orthorhombic Bi2Al4O9 (Pbam, no. 55) by r2SCAN => mean linear thermal expansivity at 1000 K 6.8 ppm/°C, mean linear thermal expansivity at 1300 K 6.9 ppm/°C